First-principles data

According to GGA-PBE, BaSrCuWO6 (I-4) has a volume of 13.4 Å³ per atom.